Calculations on a 2D slab of PtPdBr₄ with DFT-PBEsol yield a formation enthalpy of -0.4 eV/atom.
With DFT-PBE, we obtain for HgZnS2 in R3m a formation enthalpy of -0.5 eV/atom.
Calculations on Sr2ZrPbO6 in P4/mbm with vdW-DF-cx (remark: doubtful: it includes the strain energy of another functional's geometry) yield a formation enthalpy of -2.8 eV/atom.
With vdW-DF-cx, we obtain for GaBNAs in Pmn2₁ (remark: doubtful: it includes the strain energy of another functional's geometry) a formation enthalpy of -0.4 eV/atom.
Calculations on L10 AuNi with DFT-PBE yield a formation enthalpy of 0.1 eV/atom.
Calculations on W₂MoHf₃C₃N₃ in P31m with DFT-PBE (remark: doubtful: it includes the strain energy of another functional's geometry) yield a formation enthalpy of -0.7 eV/atom.
With r2SCAN+rVV10, we obtain for YbMg₂SbBi in P3m1 (remark: doubtful: it includes the strain energy of another functional's geometry) a formation enthalpy of -0.8 eV/atom.
With rev-vdW-DF2, we obtain for Sn₂SSe₃ in Pc a formation enthalpy of -0.4 eV/atom.
Calculations on NiCoGeSi in Pmc2₁ with DFT-PBEsol yield a formation enthalpy of -0.5 eV/atom.
With MACE-MPA-0 (machine-learned potential), we obtain for Ti₂HfC₃ in P3̄m1 a formation enthalpy of -0.9 eV/atom.
Calculations on Cu₅Ni₃Co₄ in Pmm2 with PET-OMat-S (machine-learned potential) yield a formation enthalpy of 0.1 eV/atom.
Calculations on SiGe₇ in P4̄3m with PET-OMat-S (machine-learned potential) yield a formation enthalpy of 0.0 eV/atom.
Calculations on a 2D slab of In₂TeSe in R3m (1L) with r2SCAN+D3(BJ) (remark: doubtful: it includes the strain energy of another functional's geometry) yield a formation enthalpy of -0.5 eV/atom.
With PET-MAD-S 1.6+D3(BJ) (machine-learned potential), we obtain for AgBiPCl in R3m a formation enthalpy of -0.3 eV/atom.
With PET-OMat-S (machine-learned potential), we obtain for SnCs₂GeBr₄Cl₂ in Pmmm a formation enthalpy of -1.4 eV/atom.
With DFT-PBEsol, we obtain for InAlSc₄N₆ in Cm a formation enthalpy of -1.5 eV/atom.
With PET-MAD-S 1.6 (machine-learned potential), we obtain for Hf₂SiGeTe₈ in Cm (remark: doubtful: it includes the strain energy of another functional's geometry) a formation enthalpy of -0.5 eV/atom.
Calculations on SnHfZr₂Te₈ in P2/m with PET-OMAD-S (machine-learned potential) (remark: doubtful: it includes the strain energy of another functional's geometry) yield a formation enthalpy of -0.6 eV/atom.
Calculations on GaAlIn₆Te₈ in Amm2 with DFT-PBE yield a formation enthalpy of -0.3 eV/atom.
With DFT (LDA), we obtain for SnSi₅Ge₆ in Pm (remark: doubtful: it includes the strain energy of another functional's geometry) a formation enthalpy of 0.0 eV/atom.
Calculations on a 2D slab of rhombohedral WS₂ (1L) with vdW-DF-cx (remark: doubtful: it includes the strain energy of another functional's geometry) yield a formation enthalpy of -1.0 eV/atom.
Calculations on LiAsSe₂ in C2/m with DFT (r2SCAN) (remark: doubtful: it includes the strain energy of another functional's geometry) yield a formation enthalpy of -0.6 eV/atom.
With DFT-PBE, we obtain for Co₂Ru in P3̄m1 (remark: not the ground state; doubtful: it includes the strain energy of another functional's geometry) a formation enthalpy of 0.2 eV/atom.
With DFT-PBE, we obtain for Ru2GeSi in P21 (remark: doubtful: it includes the strain energy of another functional's geometry) a formation enthalpy of -0.4 eV/atom.
Calculations on LiCa2Ag3 in P-3m1 with DFT (LDA) yield a formation enthalpy of -0.2 eV/atom.
Calculations on Ti4N4SO in Cm with DFT-PBEsol yield a formation enthalpy of -1.6 eV/atom.
With SevenNet-0 (machine-learned potential), we obtain for Ti2Nb3CN4 in Immm a formation enthalpy of -1.2 eV/atom.
With DFT-PBE, we obtain for In6P4SbAs in C2 a formation enthalpy of -0.2 eV/atom.
Calculations on a 2D slab of Nb₂SeS₃Br₄ in Cm (1L) with r2SCAN+rVV10 (remark: doubtful: it includes the strain energy of another functional's geometry) yield a formation enthalpy of -1.1 eV/atom.
With PET-OMAD-S (machine-learned potential), we obtain for GaRuZrMg in F4̄3m a formation enthalpy of -0.3 eV/atom.
As measured, SrS (Fm-3m) has a formation enthalpy of -108.3 kcal/mol (298 K). With RPBE, we obtain for rock salt SrS in Fm3̄m (remark: doubtful: it includes the strain energy of another functional's geometry) a formation enthalpy of -2.1 eV/atom.
Calculations on Zr₂As₃P in Pm with DFT (LDA) yield a formation enthalpy of -1.0 eV/atom.